When BC₄CuN₄(2 1 1) (P4̄3m, #215) (terminated by N over C (out of 3 C) and N, from the bulk band edges) is calculated with r²SCAN, the ionization potential is 7.6 eV.

When MgP₄(1 0 0) (P2₁/c, #14) (terminated by half a plane of Mg over P, from the bulk band edges) is calculated with HSE06, the ionization potential is 4.3 eV.

When calcite-type BO₃Sc(101̄7) (R3̄c, #167) (terminated by half a plane of ScO₂ over BO, from the bulk band edges) is calculated with r²SCAN, the ionization potential is 7.4 eV.

When O₃SZn₄(1 1 0) (I4̄2m, #121) (terminated by Zn₂OS over Zn, from the bulk band edges) is calculated with r²SCAN, the ionization potential is 6.7 eV.

We ran HSE06 on P₆Si₄Sr₃(1 0 1̄) (P2₁/m, #11) (terminated by SrSi over 2 P, from the bulk band edges) and found that its ionization potential is 3.2 eV.

When the (100) surface of Bi4Ge3O12 (I-43d) (ending in half a plane of Bi over O (out of GeO4), half a plane of O, half a plane of Ge, 2 O, half a plane of O, 2 Bi, GeO3 (out of GeO4), half a plane of Bi and 2 O, from the bulk band edges) is calculated with HSE06, the ionization potential is 6.4 eV.

We ran HSE06 on CdCu₂S₃SeSn(0 1 0) (Cm, #8) (terminated by CuS over CdSnSeS, from the bulk band edges) and found that its ionization potential is 6.2 eV.

When the (011) surface of LaY7O12 (C2/c) (ending in 3 O over 6 O, from the bulk band edges) is calculated with HSE06, the ionization potential is 6.7 eV.

We ran HSE06 on the (110) surface of TiSnO4 (Cmmm) (ending in O over Ti, from the bulk band edges) and found that its ionization potential is 8.7 eV.

When O₃Pb₂(1 0 1̄) (P2₁/c, #14) (terminated by O over O and O, from the bulk band edges) is calculated with HSE06, the ionization potential is 6.5 eV.

We ran r2SCAN+rVV10 on CuInMg₂Se₄(0 0 1) (Cm, #8) (terminated by Cu over Se, from the bulk band edges) and found that its ionization potential is 4.5 eV.

When the (100) surface of SrRuO3 (C2/m) (ending in O over Sr, from the bulk band edges) is calculated with r²SCAN, the ionization potential is 4.0 eV.

We ran r²SCAN on InIr₂Nb₂Sb(0 0 1) (I4̄2d, #122) (terminated by half a plane of Ir over Nb₂InSb, from the bulk band edges) and found that its ionization potential is 4.5 eV.

When the (20-1) surface of Sr4Ti5Si4O22 (C2/m) (ending in half a plane of O over TiO2, from the bulk band edges) is calculated with HSE06, the ionization potential is 8.5 eV.

We ran r2SCAN+rVV10 on SeTe₂Zn₃(0 1 0) (Cc, #9) (terminated by Zn over 2 Te, from the bulk band edges) and found that its ionization potential is 5.5 eV.

When the (110) surface of Ga2GeO5 (Pnnm) (ending in 2 O over half a plane of Ga2Ge2O2 and O, from the bulk band edges) is calculated with HSE06, the ionization potential is 10.2 eV.

We ran HSE06 on RhScZn₄(1 1 0) (F4̄3m, #216) (terminated by ScRhZn₂ over 2 Zn, from the bulk band edges) and found that its ionization potential is 3.7 eV.

We ran HSE06 on CoNa₃O₃(1 1 2̄) (P1̄, #2) (terminated by Na over O, from the bulk band edges) and found that its ionization potential is 4.7 eV.

When the (001) surface of Mg2Ta2O7 (P-1) (ending in O over O and Ta, from the bulk band edges) is calculated with r²SCAN, the ionization potential is 8.1 eV.

We ran r2SCAN+U on the (111) surface of BaCaFeF7 (P2/c) (ending in F over 3 F, from the bulk band edges) and found that its ionization potential is 8.3 eV.

When the (100) surface of Si2(CN2)N2 (Aea2) (ending in N over Si, from the bulk band edges) is calculated with r²SCAN, the ionization potential is 7.1 eV.

When FHHgO(1 0 0) (P2₁2₁2₁, #19) (terminated by half a plane of Hg over H, from the bulk band edges) is calculated with r²SCAN, the ionization potential is 6.7 eV.

We ran HSE06 on orthorhombic FeSi₂(0 0 1) (terminated by 2 Si over 2 Fe, from the bulk band edges) and found that its ionization potential is 5.0 eV. As measured, FeSi2 (β, Cmce) has an ionisation energy of 4.71 eV (n-type epitaxial film, photoelectron threshold).

We ran HSE06 on Cl₃KNi(101̄0) (P6₃cm, #185) (terminated by Cl over KNiCl, from the bulk band edges) and found that its ionization potential is 8.0 eV.

When the (101) surface of CrN (Immm) (ending in N over Cr, from the bulk band edges) is calculated with HSE06, the ionization potential is 6.6 eV.

When Al₂SiTe(0 0 1) (I4̄2d, #122) (terminated by half a plane of Al over SiTe, from the bulk band edges) is calculated with r2SCAN+rVV10, the ionization potential is 5.2 eV.

When MoO₈ScSr₄(0 0 1) (P2/m, #10) (terminated by 2 O over 2 Sr, from the bulk band edges) is calculated with r2SCAN+U, the ionization potential is 2.9 eV.

When AsGaO₄(0 0 1) (C222₁, #20) (terminated by half a plane of Ga over O, from the bulk band edges) is calculated with r²SCAN, the ionization potential is 8.9 eV.

When Br₄Nb(0 0 1) (C2/m, #12) (terminated by 2 Br over Br, from the bulk band edges) is calculated with r2SCAN+rVV10, the ionization potential is 6.5 eV.

When the (111) surface of Li4GeO4 (Cmcm) (ending in O over Li and 2 Li, from the bulk band edges) is calculated with r²SCAN, the ionization potential is 6.2 eV.

When Cu₂Er₂O₅(1 0 0) (Pna2₁, #33) (terminated by half a plane of O over Cu, Er, half a plane of O, O, 2 O, Er, Cu, Cu, Er, 2 O, O, 2 O, Er, Cu, Cu, Er, 2 O, O, 2 O, Er, Cu, Cu, Er, 2 O and O, from the bulk band edges) is calculated with HSE06 (remark: 4f levels left out), the ionization potential is 6.7 eV.

When Cu₃Ga₂O₁₈Se₆(0 1 0) (P2₁/c, #14) (terminated by half a plane of O over Se (out of Se₂O), O, O (out of 4 O), 2 Ga (out of CuGa₂) and 4 O, from the bulk band edges) is calculated with HSE06, the ionization potential is 8.0 eV.